First-principles data

rev-vdW-DF2 predicts that the atomic H adsorbate on the Mo(111) slab (8 H* per cell, areal density 15.5 nm⁻², weakest-binding H at its minimum-energy site, other H* staying adsorbed) has a maximum displacement of a substrate atom due to all H atoms in the supercell of 0.16 Å and a lattice distortion energy of the host per cell, induced by all H atoms together of 0.50 eV.